First-principles data

Cd$_2$SeTe$_2$Zn [#119] by optB88-vdW (remark: without LO-TO splitting) → highest-frequency Γ mode without LO–TO splitting 186 cm^-1
Rh2In2Sn [P4/mbm] by MACE-MPA-0 (machine-learned potential) (remark: without LO-TO splitting) → highest-frequency Γ mode without LO–TO splitting 186 cm^-1
InGaSSe [Pmn21] by LDA (remark: without LO-TO splitting) → highest-frequency Γ mode without LO–TO splitting 349 cm^-1
NiPt$_2$Ta [#59] by GGA-PBEsol (remark: without LO-TO splitting) → highest-frequency Γ mode without LO–TO splitting 209 cm^-1